Calculated properties

formula	space group	system	theory	remark	energy relative to the Fm-3m ordering [meV per atom]
Co2MnGa	P4/mmm, No. 123	P4/mmm configuration, 33% heteroatomic pairs	PET-OMat-S (machine-learned potential)	-	63.57
Hf2Zr6ON	P4/mmm, No. 123	P4/mmm configuration, 67% heteroatomic pairs	rMS-RPBEl	doubtful: it includes the strain energy of another functional's geometry	2.092
HfScIr2	P4/mmm	-	RPA@r2SCAN	-	-2.421
Ba2InBiO6	P4/mmm	P4/mmm order with 67% unlike pairs	PBE0-1/3	doubtful: it includes the strain energy of another functional's geometry	17.89
ScCo2Sn	P4/mmm, No. 123	P4/mmm configuration, 67% heteroatomic pairs	MACE-MPA-0 (machine-learned potential)	-	114.6
VRu2Ga	P4/mmm, No. 123	-	vdW-DF-cx	doubtful: it includes the strain energy of another functional's geometry	40.77
Ba2RuNbO6	P4/mmm	P4/mmm order with 67% unlike pairs	PBEsol	doubtful	15.67
TaTiW2	P4_2/mmc, No. 131	-	HSE06	doubtful: it includes the strain energy of another functional's geometry	11.14
AgSbH6	P4/mmm, No. 123	P4/mmm configuration, 67% heteroatomic pairs	RPA@r2SCAN	-	36.62
Ni2AuIn	Pm-3m, No. 221	-	LAK	doubtful: it includes the strain energy of another functional's geometry	29.39
ScCu2Zn	P4/mmm, No. 123	P4/mmm configuration, 67% heteroatomic pairs	OFR2	doubtful: it includes the strain energy of another functional's geometry	152.5
CeLi2In	P4/mmm	P4/mmm order with 33% unlike pairs	MS-PBEl	doubtful: it includes the strain energy of another functional's geometry	184.5
Ba2MgWO6	P4/mmm, No. 123	P4/mmm configuration, 33% heteroatomic pairs	PBEsol0	doubtful: it includes the strain energy of another functional's geometry	211.1
Cs2KYBr6	P4/mmm, No. 123	P4/mmm configuration, 67% heteroatomic pairs	PBE0	doubtful: it includes the strain energy of another functional's geometry	48.90
CrAlF6	P4/mmm, No. 123	P4/mmm configuration, 67% heteroatomic pairs	LDA+U	doubtful: it includes the strain energy of another functional's geometry	7.939
Cs2PbHgCl6	P4/mmm, No. 123	P4/mmm configuration, 67% heteroatomic pairs	PBEsol	-	6.397
NbCo2Ag	P4/mmm	P4/mmm order with 33% unlike pairs	PET-OMat-S (machine-learned potential)	-	-59.06
Pb2NbIrO6	P4/mmm	P4/mmm order with 67% unlike pairs	CHGNet 0.3.0 (machine-learned potential)	-	36.88
FeRh2In	Pm-3m, No. 221	-	LDA	doubtful: it includes the strain energy of another functional's geometry	-9.301
Ba2TiSnO6	P4/mmm, No. 123	P4/mmm configuration, 33% heteroatomic pairs	BLYP+U	doubtful: it includes the strain energy of another functional's geometry	8.608
Pb2HfTiO6	P4/mmm	P4/mmm order with 33% unlike pairs	PBEsol	-	15.64
K2ZrTaN6	P4/mmm, No. 123	P4/mmm configuration, 33% heteroatomic pairs	rMS-RPBEl	doubtful: it includes the strain energy of another functional's geometry	24.44
K2ZrPoO6	P4/mmm, No. 123	P4/mmm configuration, 33% heteroatomic pairs	PET-MAD-S 1.6 (machine-learned potential)	-	97.11
Ni6SiGe	P4/mmm, No. 123	P4/mmm configuration, 33% heteroatomic pairs	r²SCAN	-	-5.713
Ca6SnSiO2	P4/mmm, No. 123	P4/mmm configuration, 33% heteroatomic pairs	PBEsol	-	-4.025
TiCo2Ge	Pm-3m, No. 221	-	SOGGA	doubtful: it includes the strain energy of another functional's geometry	169.7
Sr2HgGe	P4/mmm	P4/mmm order with 33% unlike pairs	PET-OMAD-S (machine-learned potential)	-	58.48
PtNiAl2	P4/mmm, No. 123	P4/mmm configuration, 67% heteroatomic pairs	r²SCAN	doubtful	38.70
Rh2AgGe	P4/mmm, No. 123	P4/mmm configuration, 33% heteroatomic pairs	SCAN+rVV10	doubtful: it includes the strain energy of another functional's geometry	-97.53
Pb2AlTaO6	P4/mmm, No. 123	P4/mmm configuration, 33% heteroatomic pairs	LDA (VWN)	doubtful: it includes the strain energy of another functional's geometry	11.27
NbRu2Al	P4/mmm, No. 123	P4/mmm configuration, 67% heteroatomic pairs	RPA@r2SCAN	-	69.23
GdAg2In	P4/mmm	P4/mmm order with 33% unlike pairs	PET-OMat-S (machine-learned potential)	-	154.7